Relaxed structures from a DFT study of the reaction Si-H* + Ge(NMe2)4 → Si-Ge(NMe2)3* + HNMe2 (ligand exchange on a hydrogen-ended surface) on Si(100)-(2×1), with one H on each dimer atom

They can include metastable forms, forms that only their symmetry keeps from distorting, and reference structures, such as a clean host or a free molecule. Many lattices were held, and may come from another functional. Learned potentials proposed many of the starting structures, and made any amorphous part.

A slab (8 C, 1 Ge, 48 H, 4 N and 56 Si atoms), relaxed in r2SCAN+rVV10 with the first 32 atoms held:
117
Lattice="10.8715 0 0 0 10.8715 0 0 0 30" pbc="T T F"
H 0.806 0.806 6.006
H 6.239 0.804 6
H 1.912 1.912 6.006
H 7.35 1.914 6
H 3.524 3.524 6.006
H 8.957 3.522 6
H 4.63 4.63 6.006
H 10.068 4.632 6
H 0.804 6.239 6
H 6.242 6.242 6.006
H 7.348 7.348 6.006
H 1.914 7.35 6
H 3.522 8.957 6
H 8.959 8.959 6.006
H 4.632 10.068 6
H 10.066 10.066 6.006
Si 0 0 6.928
Si 5.436 0 6.928
Si 2.718 2.718 6.928
Si 8.154 2.718 6.928
Si 0 5.436 6.928
Si 5.436 5.436 6.928
Si 2.718 8.154 6.928
Si 8.154 8.154 6.928
Si 4.077 1.359 8.287
Si 9.513 1.359 8.287
Si 1.359 4.077 8.287
Si 6.795 4.077 8.287
Si 4.077 6.795 8.287
Si 9.513 6.795 8.287
Si 1.359 9.513 8.287
Si 6.795 9.513 8.287
Si 8.131 0.024 9.643
Si 5.459 2.694 9.642
Si 10.848 2.741 9.642
Si 8.177 5.412 9.642
Si 2.695 5.46 9.643
Si 0.022 8.131 9.643
Si 5.414 8.176 9.642
Si 2.744 10.848 9.641
Si 1.362 1.358 10.91
Si 4.077 4.076 10.915
Si 6.796 6.794 10.915
Si 9.511 9.513 10.917
Si 6.796 1.36 11.085
Si 9.511 4.075 11.081
Si 1.358 6.796 11.083
Si 4.08 9.513 11.082
Si 0.006 -0.001 12.225
Si 2.712 2.721 12.226
Si 5.44 5.432 12.228
Si 8.147 8.159 12.232
Si 8.155 2.718 12.487
Si 10.866 5.436 12.479
Si 2.718 8.157 12.48
Si 5.439 10.87 12.484
Si 9.595 1.277 13.714
Si 3.997 1.435 13.711
Si 1.428 4.001 13.721
Si 6.72 4.154 13.731
Si 4.153 6.718 13.711
Si 9.432 6.874 13.715
Si 6.874 9.442 13.736
Si 1.284 9.59 13.723
Si 2.214 0.511 14.938
Si 0.503 2.209 14.94
Si 4.914 3.229 14.926
Si 3.219 4.934 14.929
Si 7.644 5.951 14.942
Si 5.933 7.646 14.938
Si 10.365 8.658 14.933
Si 8.673 10.37 14.947
H 2.613 0.138 16.328
H 0.114 2.584 16.331
H 5.256 2.854 16.328
H 2.852 5.307 16.33
H 8.031 5.591 16.339
H 5.527 8.003 16.329
H 10.748 8.257 16.32
H 8.344 10.775 16.345
H 6.079 10.702 16.759
H 0.435 0.018 17.602
H 7.651 8.705 17.623
H 8.689 3.009 17.721
H 6.979 3.487 17.668
C 6.053 0.138 17.819
H 5.981 1.227 17.844
H 9.882 9.928 18.012
C 7.865 3.404 18.321
H 5.127 10.594 18.253
C 10.604 10.642 18.413
N 7.224 10.568 18.536
H 0.64 2.319 18.573
H 8.129 4.426 18.635
C 7.382 9.135 18.604
N 9.936 0.965 18.875
H 6.45 8.64 18.925
H 0.314 10.138 19.206
H 8.164 8.866 19.319
C 10.855 1.964 19.381
Ge 8.234 0.844 19.535
N 7.629 2.561 19.472
H 5.546 2.952 19.7
H 10.306 2.823 19.775
H 0.638 1.575 20.181
C 6.493 2.963 20.269
H 6.631 3.986 20.649
H 6.311 10.141 20.966
H 6.379 2.301 21.131
N 8.191 0.152 21.231
H 9.99 1.067 21.794
C 6.976 10.457 21.773
C 9.073 0.685 22.246
H 6.422 0.295 22.412
H 7.204 9.576 22.391
H 8.613 1.504 22.826
H 9.355 10.769 22.959

A slab (8 C, 1 Ge, 48 H, 4 N and 56 Si atoms), relaxed in r2SCAN+rVV10 with the first 32 atoms held:
117
Lattice="10.8715 0 0 0 10.8715 0 0 0 30" pbc="T T F"
H 0.806 0.806 6.006
H 6.239 0.804 6
H 1.912 1.912 6.006
H 7.35 1.914 6
H 3.524 3.524 6.006
H 8.957 3.522 6
H 4.63 4.63 6.006
H 10.068 4.632 6
H 0.804 6.239 6
H 6.242 6.242 6.006
H 7.348 7.348 6.006
H 1.914 7.35 6
H 3.522 8.957 6
H 8.959 8.959 6.006
H 4.632 10.068 6
H 10.066 10.066 6.006
Si 0 0 6.928
Si 5.436 0 6.928
Si 2.718 2.718 6.928
Si 8.154 2.718 6.928
Si 0 5.436 6.928
Si 5.436 5.436 6.928
Si 2.718 8.154 6.928
Si 8.154 8.154 6.928
Si 4.077 1.359 8.287
Si 9.513 1.359 8.287
Si 1.359 4.077 8.287
Si 6.795 4.077 8.287
Si 4.077 6.795 8.287
Si 9.513 6.795 8.287
Si 1.359 9.513 8.287
Si 6.795 9.513 8.287
Si 8.131 0.026 9.643
Si 5.462 2.693 9.641
Si 10.848 2.741 9.643
Si 8.178 5.408 9.643
Si 2.694 5.462 9.641
Si 0.019 8.135 9.641
Si 5.412 8.176 9.642
Si 2.744 10.849 9.644
Si 1.356 1.355 10.916
Si 4.077 4.075 10.909
Si 6.798 6.795 10.912
Si 9.512 9.516 10.918
Si 6.798 1.363 11.087
Si 9.509 4.069 11.088
Si 1.355 6.798 11.078
Si 4.083 9.516 11.086
Si 10.862 0.009 12.239
Si 2.713 2.722 12.221
Si 5.439 5.431 12.222
Si 8.141 8.166 12.226
Si 8.165 2.701 12.503
Si 10.863 5.442 12.476
Si 2.708 8.163 12.475
Si 5.458 10.863 12.49
Si 4.004 1.435 13.702
Si 1.424 4.002 13.712
Si 6.723 4.154 13.727
Si 4.147 6.724 13.696
Si 9.436 6.894 13.708
Si 6.937 9.48 13.746
Si 1.265 9.586 13.725
Si 9.557 1.225 13.758
Si 2.212 0.514 14.915
Si 0.491 2.206 14.918
Si 4.905 3.241 14.913
Si 3.211 4.944 14.917
Si 7.641 5.97 14.916
Si 5.937 7.672 14.888
Si 10.31 8.707 14.933
Si 8.613 10.422 15.144
H 2.626 0.151 16.311
H 0.147 2.588 16.326
H 5.235 2.876 16.329
H 2.845 5.318 16.32
H 8.015 5.631 16.325
H 5.527 8.003 16.295
H 10.757 8.231 16.286
H 5.832 10.478 16.939
H 8.098 10.668 17.12
H 6.233 1.248 17.477
H 8.779 2.93 17.488
H 7.08 3.446 17.524
H 7.303 8.6 17.59
H 0.8 0.073 17.705
C 6.195 0.203 17.782
H 10.229 9.969 17.887
C 8.001 3.366 18.121
N 7.557 10.61 18.135
H 8.312 4.386 18.384
C 0.022 10.652 18.419
C 7.558 9.173 18.485
H 5.514 0.088 18.628
H 0.853 2.344 18.554
H 8.544 8.874 18.838
N 10.183 0.963 18.865
H 0.509 10.105 19.244
N 7.812 2.572 19.326
H 6.822 8.972 19.266
Ge 8.472 0.898 19.413
C 0.18 2.018 19.356
H 5.743 2.943 19.673
H 10.461 2.879 19.677
H 0.803 1.689 20.205
C 6.725 3.02 20.168
H 6.872 4.074 20.438
H 6.135 10.785 20.837
N 8.222 0.077 21.015
H 6.695 2.442 21.094
H 10.266 0.175 21.455
C 6.927 10.647 21.577
H 6.881 9.603 21.923
C 9.316 10.85 21.957
H 6.687 0.417 22.441
H 9.366 9.839 22.386
H 9.216 0.69 22.792

A slab (8 C, 1 Ge, 48 H, 4 N and 56 Si atoms), relaxed in r2SCAN+rVV10 with the first 32 atoms held:
117
Lattice="10.8715 0 0 0 10.8715 0 0 0 30" pbc="T T F"
H 0.806 0.806 6.006
H 6.239 0.804 6
H 1.912 1.912 6.006
H 7.35 1.914 6
H 3.524 3.524 6.006
H 8.957 3.522 6
H 4.63 4.63 6.006
H 10.068 4.632 6
H 0.804 6.239 6
H 6.242 6.242 6.006
H 7.348 7.348 6.006
H 1.914 7.35 6
H 3.522 8.957 6
H 8.959 8.959 6.006
H 4.632 10.068 6
H 10.066 10.066 6.006
Si 0 0 6.928
Si 5.436 0 6.928
Si 2.718 2.718 6.928
Si 8.154 2.718 6.928
Si 0 5.436 6.928
Si 5.436 5.436 6.928
Si 2.718 8.154 6.928
Si 8.154 8.154 6.928
Si 4.077 1.359 8.287
Si 9.513 1.359 8.287
Si 1.359 4.077 8.287
Si 6.795 4.077 8.287
Si 4.077 6.795 8.287
Si 9.513 6.795 8.287
Si 1.359 9.513 8.287
Si 6.795 9.513 8.287
Si 8.131 0.025 9.644
Si 5.464 2.691 9.638
Si 10.848 2.741 9.645
Si 8.178 5.408 9.643
Si 2.693 5.462 9.642
Si 0.018 8.137 9.64
Si 5.412 8.176 9.644
Si 2.743 10.849 9.644
Si 1.354 1.353 10.917
Si 4.081 4.073 10.903
Si 6.8 6.795 10.913
Si 9.512 9.516 10.92
Si 6.798 1.364 11.087
Si 9.508 4.071 11.089
Si 1.351 6.801 11.075
Si 4.082 9.516 11.086
Si 10.858 0.01 12.244
Si 2.721 2.719 12.214
Si 5.44 5.427 12.217
Si 8.144 8.165 12.23
Si 8.165 2.702 12.504
Si 10.86 5.448 12.475
Si 2.702 8.166 12.473
Si 5.456 10.864 12.488
Si 4.004 1.433 13.706
Si 1.432 4.007 13.693
Si 6.722 4.154 13.727
Si 4.141 6.719 13.682
Si 9.436 6.896 13.72
Si 6.936 9.483 13.742
Si 1.262 9.587 13.73
Si 9.551 1.225 13.765
Si 2.207 0.517 14.918
Si 0.499 2.219 14.897
Si 4.909 3.237 14.918
Si 3.214 4.94 14.914
Si 7.631 5.975 14.92
Si 5.924 7.673 14.869
Si 10.306 8.715 14.945
Si 8.601 10.421 15.159
H 2.594 0.163 16.324
H 0.194 2.642 16.298
H 5.248 2.87 16.331
H 2.844 5.315 16.315
H 7.989 5.642 16.337
H 5.478 8 16.264
H 10.757 8.252 16.302
H 8.167 1.945 16.897
H 5.61 10.507 16.94
H 7.867 10.57 17.153
H 7.367 3.464 17.346
H 9.132 3.324 17.439
H 0.182 0.318 17.567
C 8.189 2.784 17.602
H 5.939 1.154 17.808
H 6.706 8.493 17.767
C 5.957 0.068 17.884
N 7.341 10.472 18.132
H 8.389 8.651 18.292
C 7.376 9.025 18.445
H 10.737 1.813 18.47
C 0.15 0.764 18.572
H 10.594 9.014 18.695
H 5.3 10.613 18.692
H 1.164 0.726 18.99
N 8.052 2.33 18.978
N 10.103 0.068 19.464
Ge 8.379 0.627 19.465
H 7.063 8.858 19.479
C 10.479 9.547 19.651
H 7.449 4.163 19.793
H 9.199 3.881 19.876
C 8.215 3.391 19.953
H 0.572 9.498 20.173
H 9.743 9.014 20.258
H 5.842 1.24 20.56
H 8.101 2.999 20.967
N 7.656 0.339 21.096
C 6.249 0.581 21.33
H 5.651 10.526 21.346
H 9.406 10.488 21.984
C 8.329 10.496 22.157
H 6.108 1.078 22.3
H 7.982 9.455 22.26
H 8.148 0.126 23.117

A slab (8 C, 1 Ge, 48 H, 4 N and 56 Si atoms), relaxed in r2SCAN+rVV10 with the first 32 atoms held:
117
Lattice="10.8715 0 0 0 10.8715 0 0 0 30" pbc="T T F"
H 0.806 0.806 6.006
H 6.239 0.804 6
H 1.912 1.912 6.006
H 7.35 1.914 6
H 3.524 3.524 6.006
H 8.957 3.522 6
H 4.63 4.63 6.006
H 10.068 4.632 6
H 0.804 6.239 6
H 6.242 6.242 6.006
H 7.348 7.348 6.006
H 1.914 7.35 6
H 3.522 8.957 6
H 8.959 8.959 6.006
H 4.632 10.068 6
H 10.066 10.066 6.006
Si 0 0 6.928
Si 5.436 0 6.928
Si 2.718 2.718 6.928
Si 8.154 2.718 6.928
Si 0 5.436 6.928
Si 5.436 5.436 6.928
Si 2.718 8.154 6.928
Si 8.154 8.154 6.928
Si 4.077 1.359 8.287
Si 9.513 1.359 8.287
Si 1.359 4.077 8.287
Si 6.795 4.077 8.287
Si 4.077 6.795 8.287
Si 9.513 6.795 8.287
Si 1.359 9.513 8.287
Si 6.795 9.513 8.287
Si 8.131 0.025 9.642
Si 5.469 2.684 9.638
Si 10.846 2.741 9.642
Si 2.695 5.46 9.635
Si 0.016 8.136 9.639
Si 5.411 8.179 9.642
Si 2.743 10.85 9.649
Si 8.176 5.414 9.651
Si 1.349 1.356 10.919
Si 4.081 4.068 10.889
Si 6.797 6.809 10.922
Si 9.508 9.519 10.919
Si 6.804 1.356 11.092
Si 9.504 4.061 11.091
Si 1.352 6.796 11.065
Si 4.092 9.521 11.091
Si 10.855 0.006 12.245
Si 2.723 2.722 12.206
Si 5.44 5.418 12.203
Si 8.142 8.184 12.247
Si 8.168 2.687 12.517
Si 10.865 5.436 12.462
Si 2.705 8.163 12.456
Si 5.469 10.866 12.51
Si 4.006 1.442 13.699
Si 1.431 4.001 13.688
Si 6.713 4.144 13.719
Si 4.133 6.707 13.655
Si 9.436 6.88 13.691
Si 1.273 9.584 13.71
Si 9.576 1.223 13.793
Si 6.94 9.484 13.806
Si 5.926 7.622 14.848
Si 2.214 0.515 14.9
Si 0.526 2.214 14.916
Si 4.892 3.25 14.92
Si 3.202 4.95 14.905
Si 7.642 5.957 14.898
Si 10.355 8.653 14.926
Si 8.668 10.402 15.225
H 7.767 2.128 15.849
H 5.936 0.345 16.137
H 8.967 3.418 16.073
H 10.87 8.111 16.216
H 2.587 0.167 16.304
H 0.264 2.598 16.329
H 5.223 2.884 16.331
H 2.83 5.343 16.299
H 7.987 5.668 16.322
H 5.486 7.848 16.261
C 8.268 2.748 16.601
H 4.65 10.061 16.56
H 6.793 9.131 16.942
H 0.205 10.393 16.872
C 5.472 10.666 16.959
H 7.503 3.393 17.067
N 8.967 1.929 17.553
N 6.473 9.823 17.62
H 5.066 0.506 17.679
H 9.095 8.158 17.684
Ge 8.358 0.209 17.971
C 0.181 10.389 17.975
H 0.468 0.522 18.298
H 10.191 3.459 18.266
H 0.948 9.682 18.31
H 5.012 8.552 18.482
C 9.493 8.596 18.615
N 9.772 10.022 18.554
C 9.467 2.73 18.659
H 6.469 2.18 18.799
C 5.896 9.132 18.777
H 10.413 8.051 18.852
H 8.675 3.295 19.176
H 6.632 8.46 19.217
H 9.972 2.105 19.397
H 8.774 8.393 19.417
H 5.606 9.874 19.519
N 7.623 0.648 19.643
C 6.568 1.62 19.736
H 5.576 1.186 19.967
H 6.776 2.352 20.535
H 8.767 10.202 20.78
C 7.885 10.835 20.881
H 7.042 10.213 21.238
H 8.093 0.695 21.681

A slab (8 C, 1 Ge, 48 H, 4 N and 56 Si atoms), relaxed in r2SCAN+rVV10 with the first 32 atoms held:
117
Lattice="10.8715 0 0 0 10.8715 0 0 0 30" pbc="T T F"
H 0.806 0.806 6.006
H 6.239 0.804 6
H 1.912 1.912 6.006
H 7.35 1.914 6
H 3.524 3.524 6.006
H 8.957 3.522 6
H 4.63 4.63 6.006
H 10.068 4.632 6
H 0.804 6.239 6
H 6.242 6.242 6.006
H 7.348 7.348 6.006
H 1.914 7.35 6
H 3.522 8.957 6
H 8.959 8.959 6.006
H 4.632 10.068 6
H 10.066 10.066 6.006
Si 0 0 6.928
Si 5.436 0 6.928
Si 2.718 2.718 6.928
Si 8.154 2.718 6.928
Si 0 5.436 6.928
Si 5.436 5.436 6.928
Si 2.718 8.154 6.928
Si 8.154 8.154 6.928
Si 4.077 1.359 8.287
Si 9.513 1.359 8.287
Si 1.359 4.077 8.287
Si 6.795 4.077 8.287
Si 4.077 6.795 8.287
Si 9.513 6.795 8.287
Si 1.359 9.513 8.287
Si 6.795 9.513 8.287
Si 8.129 0.025 9.643
Si 5.461 2.694 9.643
Si 10.847 2.742 9.641
Si 8.175 5.413 9.644
Si 2.696 5.458 9.642
Si 0.023 8.132 9.642
Si 5.412 8.178 9.641
Si 2.741 10.849 9.643
Si 1.356 1.36 10.913
Si 4.078 4.074 10.914
Si 6.792 6.797 10.916
Si 9.511 9.515 10.915
Si 6.797 1.36 11.087
Si 9.507 4.072 11.083
Si 1.359 6.795 11.079
Si 4.081 9.516 11.083
Si 10.865 0.007 12.23
Si 2.719 2.713 12.225
Si 5.432 5.437 12.228
Si 8.15 8.159 12.228
Si 5.442 0 12.49
Si 8.154 2.713 12.496
Si 10.867 5.435 12.472
Si 2.718 8.157 12.476
Si 9.588 1.273 13.743
Si 3.998 1.434 13.726
Si 1.426 3.995 13.704
Si 6.714 4.158 13.725
Si 4.153 6.727 13.717
Si 9.433 6.87 13.707
Si 6.883 9.439 13.733
Si 1.282 9.594 13.708
Si 2.203 0.507 14.936
Si 0.514 2.213 14.943
Si 4.908 3.243 14.929
Si 3.206 4.936 14.915
Si 7.644 5.952 14.933
Si 5.945 7.648 14.938
Si 10.365 8.661 14.912
Si 8.654 10.367 14.997
H 5.722 0.026 16.02
H 8.23 2.423 16.027
H 2.556 0.13 16.337
H 0.184 2.592 16.346
H 5.25 2.896 16.338
H 2.817 5.29 16.315
H 8.013 5.598 16.335
H 5.594 7.994 16.342
H 10.789 8.24 16.276
C 8.301 2.674 17.093
H 2.999 8.229 17.08
H 4.614 9.986 17.059
C 5.44 10.71 17.064
H 8.985 3.529 17.186
H 7.303 3.017 17.418
Ge 8.267 10.712 17.362
H 5.043 0.785 17.472
H 4.354 6.394 17.527
N 6.556 10.196 17.818
N 8.79 1.551 17.859
H 2.004 7.096 18.026
H 9.667 7.603 18.032
C 2.915 7.722 18.047
H 0.508 9.365 18.061
N 4.131 6.98 18.325
H 7.974 8.041 18.347
H 0.019 0.164 18.417
N 9.309 9.659 18.441
C 9.008 8.255 18.628
C 10.701 9.988 18.665
H 2.772 8.489 18.816
C 6.21 9.982 19.213
C 8.791 1.848 19.282
H 5.475 9.169 19.288
H 9.509 2.653 19.496
H 3.133 5.482 19.499
C 4.014 6.149 19.512
H 7.803 2.184 19.642
H 4.911 5.536 19.623
H 5.776 0.015 19.674
H 9.14 7.973 19.684
H 0.097 9.833 19.721
H 7.094 9.703 19.79
H 9.08 0.967 19.858
H 3.932 6.788 20.397

A slab (8 C, 1 Ge, 48 H, 4 N and 56 Si atoms), relaxed in r2SCAN+rVV10 with the first 32 atoms held:
117
Lattice="10.8715 0 0 0 10.8715 0 0 0 30" pbc="T T F"
H 0.806 0.806 6.005
H 6.239 0.804 6
H 1.912 1.912 6.005
H 7.35 1.914 6
H 3.524 3.524 6.005
H 8.957 3.522 6
H 4.63 4.63 6.005
H 10.068 4.632 6
H 0.804 6.239 6
H 6.242 6.242 6.005
H 7.348 7.348 6.005
H 1.914 7.35 6
H 3.522 8.957 6
H 8.959 8.959 6.005
H 4.632 10.068 6
H 10.066 10.066 6.005
Si 0 0 6.928
Si 5.436 0 6.928
Si 2.718 2.718 6.928
Si 8.154 2.718 6.928
Si 0 5.436 6.928
Si 5.436 5.436 6.928
Si 2.718 8.154 6.928
Si 8.154 8.154 6.928
Si 4.077 1.359 8.287
Si 9.513 1.359 8.287
Si 1.359 4.077 8.287
Si 6.795 4.077 8.287
Si 4.077 6.795 8.287
Si 9.513 6.795 8.287
Si 1.359 9.513 8.287
Si 6.795 9.513 8.287
Si 8.129 0.025 9.642
Si 5.461 2.693 9.642
Si 10.848 2.741 9.642
Si 8.177 5.412 9.643
Si 2.696 5.457 9.642
Si 0.021 8.132 9.642
Si 5.413 8.177 9.642
Si 2.742 10.848 9.642
Si 1.36 1.359 10.915
Si 4.079 4.074 10.914
Si 6.796 6.796 10.915
Si 9.509 9.515 10.915
Si 6.795 1.36 11.086
Si 9.51 4.073 11.083
Si 1.359 6.795 11.078
Si 4.08 9.514 11.082
Si 10.868 0.004 12.228
Si 2.722 2.715 12.229
Si 5.439 5.432 12.227
Si 8.15 8.159 12.231
Si 5.439 0.001 12.488
Si 8.153 2.715 12.491
Si -0.001 5.434 12.474
Si 2.719 8.154 12.475
Si 9.589 1.279 13.732
Si 4.001 1.435 13.729
Si 1.436 4.002 13.712
Si 6.718 4.155 13.729
Si 4.153 6.717 13.711
Si 9.438 6.871 13.71
Si 6.874 9.439 13.733
Si 1.283 9.588 13.71
Si 2.204 0.503 14.932
Si 0.516 2.211 14.931
Si 4.917 3.237 14.938
Si 3.218 4.937 14.932
Si 7.649 5.953 14.931
Si 5.941 7.639 14.93
Si 10.374 8.652 14.929
Si 8.676 10.351 14.948
H 2.54 0.123 16.334
H 0.182 2.587 16.335
H 5.278 2.874 16.339
H 2.841 5.315 16.327
H 8.029 5.621 16.334
H 5.563 7.971 16.334
H 10.757 8.27 16.322
H 8.328 10.704 16.356
H 7.618 3.067 16.546
H 5.126 0.521 16.563
H 8.772 1.878 17.176
H 6.304 10.232 17.202
C 8.294 2.835 17.389
H 9.074 3.611 17.396
H 4.568 9.945 17.418
C 5.35 10.718 17.41
H 3.885 1.96 18.178
H 6.178 4.296 18.167
H 10.228 10.734 18.238
H 8.376 8.842 18.257
N 5.387 0.532 18.682
N 7.612 2.798 18.662
N 8.239 10.835 18.932
C 4.153 1.238 18.969
C 6.904 4.029 18.955
H 7.613 4.866 19.037
C 9.646 0.274 19.079
H 3.318 0.526 19.051
H 9.806 1.354 19.104
H 6.883 9.241 19.131
C 7.959 9.423 19.096
Ge 6.963 1.218 19.322
H 4.234 1.781 19.913
H 6.364 3.943 19.9
H 8.401 9.022 20.022
H 10.065 10.72 20.005
N 6.606 1.583 21.091
H 8.163 2.987 21.239
H 5.216 0.015 21.262
C 7.669 2.225 21.845
C 5.978 0.52 21.858
H 8.438 1.511 22.19
H 6.701 10.631 22.203
H 7.254 2.711 22.738
H 5.496 0.938 22.752

A slab (8 C, 1 Ge, 48 H, 4 N and 56 Si atoms), relaxed in r2SCAN+rVV10 with the first 32 atoms held:
117
Lattice="10.8715 0 0 0 10.8715 0 0 0 30" pbc="T T F"
H 0.806 0.806 6.005
H 6.239 0.804 6
H 1.912 1.912 6.005
H 7.35 1.914 6
H 3.524 3.524 6.005
H 8.957 3.522 6
H 4.63 4.63 6.005
H 10.068 4.632 6
H 0.804 6.239 6
H 6.242 6.242 6.005
H 7.348 7.348 6.005
H 1.914 7.35 6
H 3.522 8.957 6
H 8.959 8.959 6.005
H 4.632 10.068 6
H 10.066 10.066 6.005
Si 0 0 6.928
Si 5.436 0 6.928
Si 2.718 2.718 6.928
Si 8.154 2.718 6.928
Si 0 5.436 6.928
Si 5.436 5.436 6.928
Si 2.718 8.154 6.928
Si 8.154 8.154 6.928
Si 4.077 1.359 8.287
Si 9.513 1.359 8.287
Si 1.359 4.077 8.287
Si 6.795 4.077 8.287
Si 4.077 6.795 8.287
Si 9.513 6.795 8.287
Si 1.359 9.513 8.287
Si 6.795 9.513 8.287
Si 8.13 0.025 9.643
Si 5.46 2.694 9.643
Si 10.846 2.741 9.641
Si 8.175 5.413 9.642
Si 2.697 5.458 9.643
Si 0.022 8.131 9.642
Si 5.412 8.176 9.641
Si 2.742 10.849 9.641
Si 1.358 1.36 10.91
Si 4.078 4.075 10.918
Si 6.793 6.795 10.916
Si 9.511 9.515 10.915
Si 6.795 1.36 11.086
Si 9.506 4.073 11.081
Si 1.359 6.795 11.08
Si 4.08 9.515 11.081
Si 0.002 0.003 12.226
Si 2.713 2.717 12.227
Si 5.441 5.431 12.235
Si 8.146 8.161 12.228
Si 5.438 0.001 12.487
Si 8.152 2.716 12.494
Si 10.866 5.432 12.472
Si 2.721 8.156 12.476
Si 9.593 1.278 13.726
Si 3.994 1.434 13.72
Si 1.426 4 13.715
Si 6.717 4.151 13.743
Si 4.154 6.722 13.713
Si 9.432 6.87 13.702
Si 6.875 9.442 13.736
Si 1.286 9.589 13.713
Si 2.21 0.503 14.942
Si 0.511 2.208 14.941
Si 4.897 3.238 14.932
Si 3.208 4.943 14.925
Si 7.651 5.954 14.938
Si 5.94 7.646 14.939
Si 10.373 8.646 14.919
Si 8.678 10.358 14.949
H 2.584 0.124 16.338
H 0.143 2.587 16.338
H 5.206 2.871 16.341
H 2.834 5.316 16.322
H 8.052 5.613 16.334
H 5.554 8.002 16.336
H 10.767 8.233 16.298
H 8.344 10.732 16.355
H 8.551 2.796 16.923
H 5.355 0.497 17.23
H 6.969 2.114 17.346
H 6.545 10.082 17.515
C 7.744 2.806 17.68
H 7.31 3.818 17.678
H 10.532 10.192 17.682
H 8.628 8.471 17.982
C 5.7 10.61 17.958
H 4.877 9.891 18.084
H 10.374 0.853 18.552
C 10.215 10.645 18.633
H 10.159 3.248 18.773
N 8.823 10.36 18.897
N 8.211 2.437 18.992
C 8.512 8.951 18.969
N 6.066 0.308 19.238
H 4.699 1.946 19.199
H 7.48 8.801 19.296
H 0.014 10.257 19.419
C 9.309 3.241 19.477
Ge 7.787 0.79 19.646
H 8.998 4.289 19.615
H 9.173 8.412 19.668
C 4.995 1.086 19.826
H 4.102 0.461 19.966
H 9.665 2.861 20.437
H 5.29 1.468 20.806
N 8.088 0.946 21.443
H 7.41 2.926 21.55
H 8.662 9.812 21.624
C 7.571 2.065 22.202
C 8.224 10.61 22.228
H 7.262 10.247 22.629
H 6.617 1.834 22.706
H 8.286 2.359 22.985
H 8.89 10.786 23.083

A slab (8 C, 1 Ge, 48 H, 4 N and 56 Si atoms), relaxed in r2SCAN+rVV10 with the first 32 atoms held:
117
Lattice="10.8715 0 0 0 10.8715 0 0 0 30" pbc="T T F"
H 0.806 0.806 6.005
H 6.239 0.804 6
H 1.912 1.912 6.005
H 7.35 1.914 6
H 3.524 3.524 6.005
H 8.957 3.522 6
H 4.63 4.63 6.005
H 10.068 4.632 6
H 0.804 6.239 6
H 6.242 6.242 6.005
H 7.348 7.348 6.005
H 1.914 7.35 6
H 3.522 8.957 6
H 8.959 8.959 6.005
H 4.632 10.068 6
H 10.066 10.066 6.005
Si 0 0 6.928
Si 5.436 0 6.928
Si 2.718 2.718 6.928
Si 8.154 2.718 6.928
Si 0 5.436 6.928
Si 5.436 5.436 6.928
Si 2.718 8.154 6.928
Si 8.154 8.154 6.928
Si 4.077 1.359 8.287
Si 9.513 1.359 8.287
Si 1.359 4.077 8.287
Si 6.795 4.077 8.287
Si 4.077 6.795 8.287
Si 9.513 6.795 8.287
Si 1.359 9.513 8.287
Si 6.795 9.513 8.287
Si 8.13 0.023 9.643
Si 5.46 2.694 9.642
Si 10.849 2.741 9.642
Si 8.178 5.41 9.641
Si 2.694 5.458 9.642
Si 0.023 8.132 9.642
Si 5.413 8.178 9.641
Si 2.741 10.849 9.642
Si 1.359 1.36 10.915
Si 4.077 4.075 10.914
Si 6.797 6.795 10.91
Si 9.512 9.513 10.917
Si 6.795 1.358 11.085
Si 9.511 4.072 11.082
Si 1.359 6.796 11.081
Si 4.079 9.515 11.081
Si 10.866 0.007 12.229
Si 2.723 2.714 12.23
Si 5.435 5.439 12.222
Si 8.155 8.148 12.229
Si 5.437 -0.001 12.487
Si 8.154 2.713 12.488
Si 10.869 5.434 12.477
Si 2.719 8.157 12.478
Si 9.584 1.276 13.737
Si 4 1.433 13.734
Si 1.435 4 13.71
Si 6.715 4.156 13.713
Si 4.156 6.722 13.714
Si 9.437 6.866 13.723
Si 6.877 9.432 13.719
Si 1.281 9.593 13.711
Si 2.202 0.506 14.942
Si 0.507 2.219 14.937
Si 4.922 3.242 14.931
Si 3.217 4.938 14.927
Si 7.642 5.938 14.939
Si 5.943 7.648 14.938
Si 10.374 8.657 14.931
Si 8.66 10.349 14.951
H 2.56 0.116 16.337
H 0.147 2.625 16.327
H 5.296 2.898 16.333
H 2.838 5.318 16.321
H 8.014 5.538 16.33
H 5.558 8.035 16.327
H 10.786 8.273 16.314
H 8.265 10.68 16.352
H 8.309 2.08 16.803
H 8.301 7.689 17.611
H 10.342 0.541 17.68
H 4.696 1.107 17.655
H 5.202 10.274 17.666
H 6.896 2.122 17.87
C 7.988 2.081 17.859
H 9.191 9.156 18.027
C 4.778 0.201 18.281
H 8.371 3.012 18.311
C 8.498 8.41 18.419
H 5.992 7.399 18.503
N 8.453 0.913 18.566
H 3.754 10.781 18.561
C 9.889 0.797 18.655
N 7.263 9.034 18.84
H 10.351 1.742 18.984
H 9.005 7.859 19.231
C 6.287 8.076 19.318
H 10.17 0.022 19.373
N 5.589 0.411 19.46
Ge 7.322 10.727 19.534
H 5.391 8.59 19.674
H 5.16 2.478 19.763
H 6.673 7.442 20.136
C 5.146 1.508 20.291
H 4.115 1.34 20.634
H 8.826 1.802 21.002
H 5.781 1.595 21.175
N 7.996 10.765 21.238
C 8.518 1.121 21.799
H 7.093 8.95 21.772
C 7.455 9.869 22.237
H 9.395 0.915 22.429
H 7.782 1.648 22.431
H 6.619 10.315 22.803
H 8.231 9.592 22.964
